| Crystal | Space group | Case | Theory | Result |
|---|---|---|---|---|
| Fe5Ni4 | I4/mmm | - | r2SCAN | bulk modulus K 189 GPa |
| Ge2Te3 | C2 | - | r2SCAN+rVV10 | net magnetic moment μ 0.00 Bohr magnetons per atom |
| monoclinic AgZnGaS3 | Cm | (010) surface | r2SCAN+rVV10 | specific surface energy 0.55 J/m² |
| orthorhombic Bi24Nb2O41 | P222 | - | r2SCAN | ΔEf -1.45 eV per atom |